{"compound": "Ag2In3Sn2", "space_group": "#12", "method": "r2SCAN", "V/N [Å^3/atom]": 24}
{"compound": "Hf3Mn2Ag", "space_group": "P4/mmm", "system": "(110) surface, 4.4 Å film", "method": "PBEsol+SOC", "electron work function [eV]": 3.9}